Computed values

zinc-blende cadmium(II) telluride (F-43m), Ir substituting for Cd; DFT-HSE06 (remark: spin-orbit coupling matters here, and is left out; less sure for a partly filled d or f shell); acceptor ionization energy (−/0) 1.45 eV; E_CBM - E(−/0) 0.12 eV
orthorhombic disilicon dinitride oxide (Cmc21), Fe substituting for Si, net spin 3 μB at charge +1 and 4 μB at charge 0; DFT-HSE06 (remark: the spin is unsure); E(0/+) - E_VBM 0.18 eV; donor ionization energy (0/+) 6.42 eV
w-aluminium nitride, Re substituting for Al, net spin 5 μB at charge -1 and 4 μB at charge -2, in a metastable form at charge -2; HISS (remark: this method missed its lab check); E(2−/−) - E_VBM 5.79 eV; E_CBM - E(2−/−) 0.83 eV
rhombohedral Bi2Se3 (R-3m), C on Bi's site; HSE06 + a hydrogenic model with r2SCAN's band mass (remark: spin-orbit coupling matters here, and is left out; this method missed its lab check); E(0/+) - E_VBM 0.84 eV; donor ionization energy (0/+) 0.00 eV
hexagonal lanthanum sesquioxide (P-3m1), F substituting for O, on the O site with 6 La neighbours at a mean 2.73 Å, net spin 1 μB at charge 0 and 0 μB at charge -1, in a metastable form at charge -1; HISS (remark: the host itself traps this carrier about as well; this method missed its lab check); acceptor ionization energy (−/0) 5.73 eV; E_CBM - E(−/0) 0.17 eV
wurtzite zinc monoxide, Os substituting for Zn, net spin 1 μB at charge +3 and 0 μB at charge +2; DFT-r2SCAN (remark: this method missed its lab check); E(2+/3+) - E_VBM 0.28 eV; E_CBM - E(2+/3+) 0.98 eV
tetragonal ordered Mg0.5Zn0.5Se (P-4m2), Ti substituting for Zn, an ordered alloy; r2SCAN+rVV10 with HSE06 band edges (remark: less sure for a partly filled d or f shell; the host's gap may be too narrow; this method missed its lab check); E(+/2+) - E_VBM 0.86 eV; E_CBM - E(+/2+) 2.09 eV; E(0/+) - E_VBM 1.86 eV; donor ionization energy (0/+) 1.08 eV
alpha-quartz SiO2 (P3221), Mg on Si's site next to interstitial Li, net spin 2 μB at charge +1 and 1 μB at charge 0; DFT-r2SCAN (remark: the spin is unsure; this method missed its lab check); E(0/+) - E_VBM 0.32 eV; donor ionization energy (0/+) 6.28 eV
zinc-blende boron monoarsenide, Sb substituting for B, in its lowest form at each charge; DD-r2SCAN (remark: not checked against measurements); E(+/2+) - E_VBM 0.96 eV; pressure coefficient of the (+2/+1) transition level relative to the valence band maximum 0 meV/GPa; rate of change with pressure of E_C − E_T for the (+2/+1) level -6 meV/GPa
monoclinic gallium sesquioxide, P substituting for O, on the O site with 3 Ga neighbours at a mean 1.91 Å, net spin 1 μB at charge +2 and 0 μB at charge +1, in a metastable form at charge +1; DFT-r2SCAN (remark: one charge is never the lowest (negative U); this method missed its lab check); E(+/2+) - E_VBM 1.33 eV; E_CBM - E(+/2+) 1.69 eV
extra Ir atom in borophosphosilicate glass at a 3:2:14 ratio of B to P to Si, mean over cells' lowest sites; PBEsol on r2SCAN geometries (remark: not checked against measurements; the glass is a bond-switching model; inside a band); E(2+/3+) - E_VBM -0.14 eV
C-type scandium sesquioxide, Nb substituting for Sc, on the 8a site with 6 O neighbours at a mean 2.12 Å; DD-RSH-CAM (remark: less sure for a partly filled d or f shell; the host's gap may be too wide); E(2−/−) - E_VBM 6.68 eV; E_CBM - E(2−/−) 0.60 eV
β-trisilicon tetranitride (P63/m), C substituting for Si adjacent to Al substituting for Si, net spin 1 μB at charge -2 and 0 μB at charge -3; DFT-r2SCAN (remark: the pair isn't bound at some charges; this method missed its lab check); E(3−/2−) - E_VBM 4.10 eV; E_CBM - E(3−/2−) 0.89 eV
cubic ordered Mg0.25Zn0.75Se (P-43m), Pt interstitial, an ordered alloy; G0W0 from r2SCAN + r2SCAN relaxation energies (remark: a lower state may be missing; spin-orbit coupling matters here, and is left out; less sure for a partly filled d or f shell; the host's gap may be too narrow; not converged with the cell's size; not checked against measurements); E(+/2+) - E_VBM 0.54 eV; E(0/+) - E_VBM 0.90 eV
4H-carborundum, Si-site vacancy adjacent to As substituting for Si, on the quasi-cubic site of Si and the quasi-cubic site of Si, net spin 2 μB at charge -1 and 1 μB at charge -2; HISS (remark: the spin is unsure; this method missed its lab check); E(2−/−) - E_VBM 2.68 eV; E_CBM - E(2−/−) 1.00 eV
triclinic ordered GeSe0.75S0.25 (P-1), Y substituting for Ge, an ordered alloy, on the 2i site with 1 S + 2 Se neighbours at a mean 2.53 Å; HSE06 + a hydrogenic model with r2SCAN's band mass (remark: this method missed its lab check); E(0/+) - E_VBM 1.45 eV; donor ionization energy (0/+) 0.01 eV
monoclinic HfO2 (P21/c), Lu on Hf's site next to Sn on Hf's site, in its lowest form at each charge; DD-r2SCAN (remark: not checked against measurements); acceptor ionization energy (−/0) 1.02 eV; pressure coefficient of the (0/-1) transition level relative to the valence band maximum -5 meV/GPa; rate of change with pressure of E_C − E_T for the (0/-1) level 13 meV/GPa
ordered Hf0.5Zr0.5O2 (Pc), N substituting for O, on the O site with 2 Hf + 1 Zr neighbours at a mean 2.11 Å, net spin 0 μB at charge +1 and 1 μB at charge 0; DFT-HSE06 (remark: one charge is never the lowest (negative U)); E(0/+) - E_VBM 1.89 eV; donor ionization energy (0/+) 3.73 eV
diamond cubic elemental silicon, Mn interstitial adjacent to a substitutional Ga impurity, net spin 5 μB at charge +1 and 4 μB at charge 0; DFT-r2SCAN (remark: this method missed its lab check); E(0/+) - E_VBM 0.47 eV; donor ionization energy (0/+) 0.31 eV
rhombohedral LaAlO3 (R-3c), N on O's site next to a vacancy of Al, in its lowest form at each charge; DD-r2SCAN (remark: not checked against measurements); E(+/2+) - E_VBM 2.02 eV
cubic gallium(III) antimonide, Bi substituting for Ga; G0W0 from r2SCAN + r2SCAN+rVV10 relaxation energies (remark: an unsure finite-size correction; spin-orbit coupling matters here, and is left out; not converged with the cell's size; not checked against measurements); E(0/+) - E_VBM 0.50 eV
monoclinic BiSbTe3 (P2/m), C substituting for Sb, an ordered alloy; DFT-HSE06 (remark: an unsure finite-size correction; spin-orbit coupling matters here, and is left out; a charge may not be stable; this method missed its lab check); E(0/+) - E_VBM 0.31 eV; donor ionization energy (0/+) 0.33 eV; acceptor ionization energy (−/0) 0.52 eV; E_CBM - E(−/0) 0.12 eV
substitutional defect (OH2)_S in an unsupported 2H-MoS2 monolayer; rev-vdW-DF2 (remark: the same atoms are lower as another defect; such values missed their lab check); E(+/2+) - E_VBM 0.11 eV; E_CBM - E(+/2+) 1.62 eV; absolute (+2/+1) transition level (vacuum level = 0) -6.05 eV; E(0/+) - E_VBM 0.32 eV; donor ionization energy (0/+) 1.40 eV; absolute (+1/0) transition level (vacuum level = 0) -5.84 eV
ZrO2 (P42/nmc), Cd on Zr's site; G0W0 from r2SCAN + r2SCAN relaxation energies (remark: the host's gap may be too narrow; the carriers probably lie mostly on the host's atoms; not converged with the cell's size; not checked against measurements); E(2−/0) - E_VBM 1.50 eV